First-principles data

We ran rVV10 on a neutral vacant selenium site (site 2 of 5) in Ti2Sn2SSe7 (No. 1) (36-atom simulation cell, with respect to the elemental phases) and found that its energy of formation is 0.28 eV. We ran r2SCAN+SOC on a neutral indium-on-aluminum antisite (site 1 of 3) in InAl3N4 (No. 4) (32-atom simulation cell, with respect to the elemental phases) (remark: doubtful: it includes the strain energy of another functional's geometry) and found that its energy of formation is 3.32 eV. When a neutral vacant cadmium site (next to 4 Te) in PbCd2STe2 (No. 156) (24-atom simulation cell, with respect to the elemental phases) is calculated with rev-vdW-DF2 (remark: doubtful: it relaxed to a cell whose proportions differ from the given one's by over 8%), the energy of formation is 2.04 eV. When neutral carbon at an interstitial site in Ba3Pt7Sn2 (No. 12) (36-atom simulation cell, with respect to the elemental phases) is calculated with r2SCAN+SOC (remark: doubtful: it includes the strain energy of another functional's geometry), the energy of formation is 1.47 eV. When a neutral lanthanum-on-zinc antisite in La3Zn2Ga (No. 65) (24-atom simulation cell, with respect to the elemental phases) is calculated with PET-MAD-S 1.6 (machine-learned potential), the energy of formation is 0.89 eV. We ran r2SCAN on a neutral vacant tantalum site in a sheet of TaNbAgS4 (28-atom simulation cell, with respect to the elemental phases) and found that its energy of formation is 5.00 eV. We ran r2SCAN+D3(BJ)-ATM on a neutral vacant zinc site (next to 1 S, 1 Se and 2 Te) in Zn6S3Se2Te (No. 8) (36-atom simulation cell, with respect to the elemental phases) and found that its energy of formation is 2.36 eV. When a neutral Zn vacancy in Mg3Y3Zn2Al (P31m) (27-atom cell, from the pure elements) is calculated with r2SCAN, the energy of formation is 1.77 eV.